DFT results

Q: What does PET-OMat-S (machine-learned potential) give for a sheet of alpha-SnS in Pnma (1 layer) (remark: doubtful: it includes the strain energy of another functional's geometry)?
A: The E_form is -0.43 eV/atom.

Q: What does DFT (PBE) give for the (0001) surface of rhombohedral Sb in R-3m (11.1 Å film) (remark: doubtful)?
A: The D(E) averaged from about 0.2 eV below to about 0.2 eV above EF is 0.082 states/eV per atom.

Q: What does vdW-DF give for the (100) surface of Sn2SSe in Pmn21 (4.1 Å film)?
A: The electron affinity χ is 3.99 eV.

Q: What does DFT (PBE) give for rhombohedral CdSnSb2 in R3m, no. 160?
A: The E_form is 0.00 eV/atom.

Q: What does DFT (PBE) give for a neutral missing Zr atom (site 2 of 4) in triclinic Zr8CN7 in P-1, no. 2 (32 atoms per supercell, pure elements as reference)?
A: The defect formation enthalpy ΔHf is 3.05 eV.

Q: What does DFT-LDA give for a two-dimensional crystal of tetragonal copper(I) chloride (CuCl) in P42/ncm, no. 138 (1 layer thick)?
A: The calculated minimum direct energy gap is 2.530 eV.
Experimentally, bulk CuCl (zincblende, F-43m) has a band gap of 3.43 eV (4.2 K, direct).

Task: estimate the DFT (PBE) result for TiCr3Fe4S8 in P-3m1 (remark: not the ground state; doubtful: the cell and its end members may not have kept one structure).
Answer: TiFeS2–CrFeS2 mixing energy (P-3m1 endmembers as reference) 1.619 meV atom⁻¹

Q: What does DFT (PBEsol) give for Nb substituting for Hf (site 3 of 3) in HfSiC2 in P3m1 (1 in 12)?
A: The net spin magnetisation per cell is 0.990 Bohr magnetons and the max. atomic spin moment ms is 0.078 Bohr magnetons.